Computed values

formula, space group, functional, formation energy per atom [eV/atom]
tetragonal MgAg6Au, "P4/mmm, #123", r2SCAN meta-GGA, -0.09